First-principles data

compound & symmetry & case & functional & electronic DOS in a window of about ±0.4 eV centered on the Fermi energy [states/eV per atom] \\
\hline
BaPdSi & P2₁3, #198 & germanium dopant on a silicon site (Ge_Si), 1 of 8 replaced & rev-vdW-DF2 & 0.351 \\